With HSE06 hybrid DFT, we obtain for tetragonal BCuO2 in I-42d a computed band gap of 2.9 eV.
Calculations on tetragonal Hf5N8Ti in I-4 (spin-unpolarized) with r2SCANh yield a computed band gap of 1.5 eV.
Calculations on monoclinic B3Co2NiTaW2 in P2_1/c with r2SCAN meta-GGA yield a computed band gap of 0.0 eV.
With r2SCAN+rVV10, we obtain for rhombohedral Cd5S4Se in R3m a computed band gap of 1.2 eV.
Calculations on monoclinic CoH2O4Tl in Cm with HSE06 hybrid DFT yield a computed band gap of 2.5 eV.
Calculations on γ-nickel(II) orthosilicate with HSE06 hybrid DFT yield a computed band gap of 4.9 eV.
With HSE06 hybrid DFT, we obtain for trigonal Bi5ClMoNa6Rb11 in P31m a computed band gap of 0.7 eV.
With HSE06 hybrid DFT, we obtain for clinopyroxene CaGe2MgO6 a computed band gap of 5.2 eV.
With HSEsol, we obtain for hexagonal In2N3Ta4 in P-6m2 a computed band gap of 0.0 eV.
With HSE06+D3, we obtain for rhombohedral AlLuS2Te in R-3m a computed band gap of 2.6 eV.
Calculations on tetragonal GdGeLiN4Si in I-4 with HSE06 hybrid DFT yield a computed band gap of 5.0 eV.
Calculations on trigonal Cl36CuPu6Rb5 in P3 with r2SCAN+U yield a computed band gap of 0.4 eV.
Calculations on orthorhombic AlAs2LiRb2 in Ibam (start: r²SCAN) with GW (G₀W₀@r2SCAN) yield a computed band gap of 2.9 eV.
Calculations on tetragonal barium cuprate in P4_2/mmc with r2SCANh yield a computed band gap of 1.5 eV.
With r2SCAN+rVV10, we obtain for orthorhombic AsCd2InTe2 in Pmn2_1 a computed band gap of 0.6 eV.
With r2SCAN+rVV10, we obtain for monoclinic BiH2LiO4 in C2/c a computed band gap of 2.0 eV.
With HSE06 hybrid DFT, we obtain for rhombohedral Ba23Bi15NO64Sr in R3m a computed band gap of 2.1 eV.
With r2SCAN meta-GGA, we obtain for Nb2CoAl3 in P4332 a computed band gap of 0.0 eV.
With r2SCAN meta-GGA, we obtain for weberite-type Ag2O7Te2 a computed band gap of 0.0 eV.
Calculations on Cd4Nb3SbO14 in R-3m with HSE06 hybrid DFT yield a computed band gap of 3.5 eV.
With r2SCAN+rVV10, we obtain for tetragonal CsO10Y10 in P4/nmm a computed band gap of 0.0 eV.
With HSE06 hybrid DFT, we obtain for triclinic Ga7O48Pd2Sc23 in P1 a computed band gap of 2.6 eV.
Calculations on Li4SrSb2 in R-3m with HSE06+D3 yield a computed band gap of 1.1 eV.
Calculations on Cu16Mg7PtSi8Se24S8 in Cm with r2SCANh yield a computed band gap of 0.7 eV.
With r2SCANh, we obtain for orthorhombic InNa5O4 in Pmmn a computed band gap of 3.1 eV.
Calculations on monoclinic disodium hexatitanate in C2/m with HSE06 hybrid DFT yield a computed band gap of 4.7 eV. Measurements on it find a band gap of 3.5 eV (powder).
Calculations on Ga2SiS2 in P-3m1 with HSE06 hybrid DFT yield a computed band gap of 1.4 eV.
With HSE06 hybrid DFT, we obtain for hexagonal Ca2O4Pt in P-62m a computed band gap of 2.8 eV.
Calculations on tetragonal BiLuO4 in P4/nbm with DD-r2SCANH with spin-orbit coupling yield a computed band gap of 2.8 eV.
Calculations on monoclinic AlCd2LiS4 in P2_1 with r2SCAN+rVV10 yield a computed band gap of 2.4 eV.
With r2SCAN meta-GGA, we obtain for Zr3Ru2OsB3 in Pmma a computed band gap of 0.0 eV.
Calculations on Li27O13 in Fm-3m (no spin) with r2SCAN meta-GGA yield a computed band gap of 2.8 eV.